DFT results

[HSE06 (relaxed in HSE06)] amorphous InGaZnO4 (quenching rate = 3 K/ps) with one O atom replaced by N, parent site O, CN = 3: Ga (1.84 Å), In (2.06 Å), In (2.12 Å) (remark: a learned potential made the glass; not checked against measurements, and a related check on crystals missed; one site in one model): ΔE_rxn of O vacancy filling (½N2 reference, charge 0 → -1, EF = EC, negative when favored) = 0.05 eV, ΔE_rxn of O vacancy filling (½N2 reference, charge +2 → -1, EF = EC, negative when favored) = -0.12 eV
[HISS] N occupying the oxygen site in amorphous 2:1:2 In-Ga-Zn oxide, O position, pre-defect bond distances (Å): 1.94 (Ga), 1.98 (Zn), 1.99 (Zn), 2.22 (In) (remark: a learned potential made the glass; not checked against measurements, and a related check on crystals missed; a single hole may be bound too weakly; one site in one model; includes a lasting rearrangement of the glass): donor ionization energy (+/0) = 1.00 eV, (0/−) CTL below the CBM = 1.29 eV, (+/0) CTL above the VBM = 2.30 eV, acceptor ionization energy (0/−) = 2.01 eV
[RPBE//r2SCAN+rVV10] Si(111), with one H on each top Si atom, etch step (*Si)SiBr3 + HF(g) + H2O(g) → *SiH + H2O(g) + SiBr3F(g) (HF breaking the last Si-Si back bond, with H2O as the proton's relay), 1.15 nm² cell (remark: r2SCAN+rVV10 missed its lab check on barriers; a higher saddle may lie on the way; the saddle covers only a later part of the step; the saddle covers only part of the step): backward barrier from the adsorbed product state = 3.02 eV
[ωB97M-V//ωB97X-D3(BJ)] the gas-phase dissociation MoCpCl(CO)⁺ → MoCl(CO) + Cp⁺ (remark: not checked against measurements; a ground state's spin is unsure): dissociation energy D_0 = 5.18 eV
[ωB97M-V//ωB97X-D3(BJ)] gas-phase dissociation iPr⁺ → CH3CH⁺ (rearranged) + CH3, parent molecule: isopropyl radical (remark: not checked against measurements): dissociation energy D_0 = 4.16 eV
[LAK on r2SCAN geometries] a-GaZnO (Ga:Zn = 1:5), O atom (bonded to 4 Zn; 2.87 Å from the defect) (the lower in coupling of 2 such) at an O vacancy holding two H (charge +2; as one H on metal and a hydroxyl; the missing O was bonded to 2 Ga and 1 Zn; nearest metals Ga at 1.4 Å, Zn at 1.9 Å, Ga at 2.3 Å, Zn at 3.6 Å and Zn at 3.6 Å) (remark: such values missed their lab check; a learned potential made the glass; includes a lasting rearrangement of the glass; the sign means little, as η is near 1): C_Q (e²qQ/h) of ¹⁷O = -1.77 MHz
[LC-ωPBE-D3(BJ)/SMD//B3LYP-D4 with no outer waters and a literature proton hydration energy] aqueous equilibrium [CrO2Cl(OH)] + Cl⁻ + H2O + H⁺ ⇌ [CrO2Cl2(H2O)2] (remark: not checked against measurements, and ωB97M-V/SMD's mean absolute error on binding constants is 8.1 log units): base-10 logarithm of the equilibrium constant at 25 °C = -2.7
[rev-vdW-DF2] SiH3OC(CH3)(CHC(CH3)(O)) adsorbed on Ir(111) (remark: this method missed its lab check; a lower, chelated state may have been missed): adsorption energy ΔE_ads (exothermic negative) = -1.55 eV, energy of formation from CH4(g), H2O(g), SiH4(g) and H2(g) = 3.60 eV
[LAK on r2SCAN geometries] F-43m InAs containing 2.8×10²⁰ cm⁻³ of Mg_In defects (1.56% of In sites), periodically arranged neutral impurities, cell dimensions from r2SCAN+rVV10 for the undoped crystal, no spin-orbit interaction (remark: the same calculation in HSE06 missed its lab check): optical bandgap increase with EF lowered rigidly in the undoped host bands to give the same hole count = 0.239 eV, optical effective mass of the undoped host at the same hole concentration in the rigid-band approximation = 0.482 mₑ, unscreened intraband plasma energy ħω_p of the dopant-free host with the Fermi level rigidly shifted to the same hole density = 0.891 eV
[r2SCAN+rVV10//rev-vdW-DF2] reaction WH(Cp)* → W(Cp)* + H* on W(110) (remark: the same calculation in rev-vdW-DF2 missed its lab check): reaction barrier measured from the adsorbed reactant = 0.52 eV
[r2SCAN-D4/SMD//B3LYP-D4] attack of H3PO4(aq) that breaks the Si–N bond of Si(NH2)2(OH)-NH2 (a cluster representing silicon nitride), explicit solvation by 3 further H2O, 1 mol dm⁻³ etchant, associative mechanism as an alternative to the lowest route found (remark: this method missed its lab check; ωB97M-V's Si-N barriers are far below those from measured etch rates): ΔG‡ at 25 °C (maximum rise in G from the reactants or any prior minimum) = 43.8 kJ/mol
[RPBE + defect scattering theory] tetragonal Al4Ca (space group I4/mmm), off-center Ca on the Al site, Al 4e site (remark: not checked against measurements; may depend on the cell's size): isotropic average of the dilute-limit defect resistivity per at.% = 40.9 μΩ cm per at.%
[ωB97X-D3(BJ)] gaseous MoH2F3⁻, triplet, anion of: trifluorodihydridomolybdenum: smallest ∠(F–Mo–H) = 87 °, ∠(F–Mo–H)_max = 158 °, ∠H–Mo–H = 84 °
[PBEsol with a finer k-mesh on r2SCAN+rVV10 geometries] a shorted capacitor of wurtzite Al0.75Sc0.25N (0001) between Cu(111) electrodes, 8 cation planes thick, ordered alloy with zigzag chains of the rarer cation, fcc Cu strained to fit the film, abrupt single-domain model (remark: the same calculation in HSE06 missed its lab check): electron barrier height for polarization directed away from the interface = 1.77 eV, n-type Schottky barrier with polarisation pointing towards the interface = 1.82 eV, p-type Schottky barrier with polarisation pointing away from the interface = 1.80 eV, depth of the valence-band maximum below the electrode Fermi level (P toward the interface) = 1.74 eV
[r²SCAN] Zn-site-doped ZnO (P63mc, [Mo]/([Mo]+[Zn]) = 2.78%, N_Mo = 1.2×10²¹ cm⁻³), periodic dopant array, charge state q = 0, cell fixed to the undoped r2SCAN lattice, local symmetry 3m, no SOC (remark: not checked against measurements): mean energy of the second-lowest minority-spin Mo d level in the conduction band (above the valence band edge) = 3.24 eV, bottom of the second-lowest minority-spin Mo d level in the conduction band (above the valence band edge) = 3.20 eV, top of the second-lowest minority-spin Mo d level in the conduction band (above the valence band edge) = 3.44 eV, filling of the second-lowest minority-spin Mo d level in the conduction band = 0.0 %, share on Mo of the second-lowest minority-spin Mo d level in the conduction band = 71 %
[rev-vdW-DF2] SiF3I adsorbate on Ru/Si-terminated RuSi(110) in the CsCl structure (remark: this method missed its lab check on binding energies): harmonic ΔG_ads at 200 °C, 10 Pa = 0.71 eV, harmonic ΔG_ads at 300 °C, 10 Pa = 0.95 eV, harmonic ΔG_ads at 400 °C, 10 Pa = 1.18 eV